First-principles data

When monoclinic ordered Mg0.5Cd0.5GeO2 [Pm, monoclinic] is calculated with GGA-PBE, the mean distance from the Ge site to its 3 nearest neighbours is 2.013 Å.